Calculated properties

- rhombohedral ScZr2Fe9 [R-3m]: r2SCAN + SOC magnetic anisotropy constant -0.56 MJ/m³, magnetic anisotropy energy -0.067 meV per magnetic atom
- tetragonal Ti5Co4Rh [P4/mmm]: r2SCAN + SOC magnetic anisotropy constant -0.10 MJ/m³, magnetic anisotropy energy -0.022 meV per magnetic atom